[HISS] an As dangling bond (backed by two Ga and one As) near the interface of Al2O3 on As-terminated GaAs(001), 1.2 Å into the GaAs from interface 1, the upper As-terminated (001) face of GaAs against Al2O3, total charge -1, reaction: As-H + H in a bond of the channel → bare As + H2 (remark: one path at one site in one model; the bonds that change differ from those named; more than one step, with one saddle converged; not checked against measurements): energy of the transition state relative to the neutral dangling bond alone, H2 in the gas and an electron at the conduction edge of GaAs = -0.08 eV